Calculated properties

With HSE, we obtain for orthorhombic iron zinc gallium germanide (Fe2ZnGa4Ge) in Pnnm a calculated band gap of 0.75 eV.
As measured, Ir3Si4 (Pnma) has a density of 11.36 g/cm³ (Rh3Si4 type, powder, X-ray density). Calculations on orthorhombic iridium silicide (Ir3Si4) in Pnma with r²SCAN yield a density of 11.27 g/cm³, an energy above competing phases of -2 meV/atom, a cohesive energy of 6.43 eV/atom and a states at Fermi level of 0.11 per eV per atom.